Simulation summary

Compound & System & Functional & Δz(NH$_2$, t = 7.01 fs) [Å] & Δz(NH$_2$, t = 15.56 fs) [Å] & Δz(NH$_2$, t = 27.56 fs) [Å] & Δz(NH$_2$, t = 42.56 fs) [Å] & Δz(NH$_2$, t = 60.56 fs) [Å] \\
\hline
NH$_2$/NH-terminated β-Si$_3$N$_4$(10$\bar{1}$0) (4.5 and 4.5 nm⁻², respectively) & recoil ejection of NH2 from the surface, kick along the outward normal to the group NH2 as a whole, which has 1 N-Si bond to the surface and whose N lies 0.52 Å below the highest atom, 1.32 nm² cell at 0 K, one trajectory after a recoil of 5.418 eV & r²SCAN molecular dynamics & 0.53 & 1.04 & 1.55 & 2.03 & 2.53 \\